DFT results

Calculations on β-NTa₂(0001) with r2SCAN+rVV10 yield an E_surf of 3.19 J/m2.